With DFT-LDA, we obtain for Si5Sn (space group P3m1, #156) a formation energy of 0.10 eV per atom. With GGA-PBEsol, we obtain for CrMoNi10 (space group I4/mmm) a formation energy of 0.00 eV per atom. With SCAN, we obtain for LiInRuH6 (space group P312) (remark: doubtful: it includes the strain energy of another functional's geometry) a formation energy of -0.15 eV per atom. Calculations on Sr2Cu2ZrSe5 (space group C2/m) with r²SCAN yield a formation energy of -1.48 eV per atom. With MACE-MPA-0 (machine-learned potential), we obtain for CoPt2Ni (space group P4/mmm, #123) a formation energy of -0.08 eV per atom. With r²SCAN, we obtain for Sn4Se7S (space group Cm, #8) (remark: doubtful: it includes the strain energy of another functional's geometry) a formation energy of -0.43 eV per atom. With PET-MAD-S 1.6 (machine-learned potential), we obtain for Zr2N2S (space group I4/mmm, #139) a formation energy of -1.82 eV per atom. Calculations on Ti3S (space group R-3c, #167) with r2SCAN+rVV10 (remark: doubtful: it includes the strain energy of another functional's geometry) yield a formation energy of -0.69 eV per atom.